m-WO3(001), clean surface, etch step CH3Cl(g) → CH3 (on 1 O) + Cl (on 1 W) (CH3Cl breaking its C-Cl bond), surface unit cell of 1.08 nm²
functional: r2SCAN+rVV10
remark: not checked against measurements
E_ads of the reactant prior to reaction (more negative = stronger binding): -0.72 eV
reaction energy from the separated reactants to the product: -0.39 eV

gas-phase reaction Zr(NMe2)3(OSiH3) → Zr(NMe2)2(OSiH3) + NMe2
functional: a collision-limit estimate on ωB97M(2)//PBE0-D3(BJ)
remark: not checked against measurements
log10 of the upper limit to the high-pressure-limit rate constant (s⁻¹) at 200 °C: -21.0
log10 of the upper limit to the high-pressure-limit rate constant (s⁻¹) at 300 °C: -13.9
log10 of the upper limit to the high-pressure-limit rate constant (s⁻¹) at 400 °C: -8.9

InGaZnO4 (P2/m), nearest-neighbor V_In–H_i pair, Ga and Zn ordered in rows, charge -1, spin 1/2, on the In site with 6 O at a mean 2.19 Å, about Cs symmetry, nucleus: In with 6 O at 2.12 to 2.27 Å, 3.99 Å from the atom with the most spin, mean of 2 alike
functional: DFT-HSE06
remark: the isotropic part lacks core polarization
smallest-magnitude principal value of the ¹¹⁵In hyperfine tensor: -2.80 MHz
A(¹¹⁵In) principal value (second largest in magnitude): -3.50 MHz
largest-magnitude principal value of the ¹¹⁵In hyperfine tensor: -3.59 MHz

CH3NCH2 adsorbate on Si-terminated RhSi(011) with the MnP structure (lattice axes b < a < c)
functional: optB88-vdW//rev-vdW-DF2
remark: the same calculation in rev-vdW-DF2 missed its lab check
adsorption energy, with more negative values meaning stronger binding: -1.50 eV
E_f [CH4(g)/NH3(g)/H2(g) reference]: 1.55 eV

gas-phase dissociative electron attachment e⁻ + AlCl(OiPr) → AlCl + OiPr⁻
functional: r2SCAN-D4//ωB97X-D3(BJ)
remark: not checked against measurements
reaction threshold energy from thermochemistry at 0 K: 1.34 eV

gas-phase electron-impact dissociative ionization e + WFCl4 → WFCl3⁺ + Cl + 2e
functional: PBE0-D3(BJ)//ωB97X-D3(BJ)
remark: not checked against measurements
reaction threshold energy from thermochemistry at 0 K: 11.25 eV

α-quartz SiO2(0001) with 9.7 F per nm², etch step (*O)SiF3 + FNO(g) → *ONO + SiF4(g) (FNO breaking the last Si-O back bond; once the site has reacted with 1 HF), 1.44 nm² cell
functional: HSE06-D3(BJ)//r2SCAN+rVV10
remark: r2SCAN+rVV10 missed its lab check on barriers; a lower path may exist
reaction barrier measured from the adsorbed initial state: 1.22 eV
relative TS energy (separated reactants = 0): 1.07 eV
E(TS) − E(adsorbed products): 1.32 eV
overall energy barrier (largest increase from any state to a subsequent one, including desorption): 1.22 eV

gaseous MoO2ClI, name: chloroiododioxomolybdenum
functional: ωB97M-V without VV10//ωB97X-D3(BJ)
remark: not checked against measurements
average static electronic dipole polarizability: 13.8 Å³

excess Ca atom in a SiC:H dielectric with 42% H, Fermi energy at midgap
functional: PBEsol on r2SCAN geometries
remark: not checked against measurements; the glass is a bond-switching model; no lower charge was tried
energetically favored charge state: 0.00 e

gaseous nBuNH2, name: butylamine
functional: CCSD(T)//ωB97X-D3(BJ)
vertical ionization energy: 9.35 eV
adiabatic ionisation energy: 8.67 eV

clean Mo(110), surface Mo atom (bonded to 10 Mo, and to O of the adsorbate; 0.1 Å above the adsorbate-free surface's top heavy atom; one of 2 alike) beside intact adsorbed iPrOH, coverage 0.89 × 10¹⁴ cm⁻²
functional: PBEsol ΔSCF on r2SCAN+rVV10 geometries
EB(Mo 3d5/2) (EF = 0, calibrated to one experimental line): 227.80 eV
ΔBE(Mo 3d5/2) vs. the substrate peak: -0.10 eV

gaseous PbF3
functional: PBE0-D3(BJ)
central-atom-to-ligand Pb-F distance: 2.026 Å
intrinsic atomic orbital charge on the central Pb: 1.59 e
central-atom Pb charge from Bader charge analysis: 1.85 e